Calculated properties

Within DD-PBE0 on HSE06 geometries, Ga on As's site next to Ga on As's site in zinc-blende GaAs (space group F-43m) (charge 0, spin 1, about Cs symmetry, nucleus: As with 4 Ga at 2.45 to 2.47 Å, 3.91 Å from the atom with the most spin) (remark: the ground state is unsure; the isotropic part lacks core polarization) is found to have an isotropic hyperfine coupling to arsenic-75 of 32.1 MHz and a b(⁷⁵As) (anisotropic hf term, A∥ = a + 2b) of -10.5 MHz.